Zr2Si (I4/mcm, no. 140), Sb substituting for Zr, 1/16 substitution | GGA-PBEsol | energy of substitution: 1.2 eV